First-principles data

## methyl-terminated amorphous SiO2 with residual OH (2.8 Si-CH3 and 1.4 OH per nm²), a model of SiOCH, butylsilane adsorbed, 1.45 nm² surface unit cell, gas-phase pressure of 10 Pa
transition-state theory on optB88-vdW//r2SCAN+rVV10 results
remark: not checked against measurements; one patch of a glass that a learned potential made; the slab may have a lower form
common logarithm of the fraction of sites occupied by the intact molecule at equilibrium at 250 °C, disregarding reactions: -6.0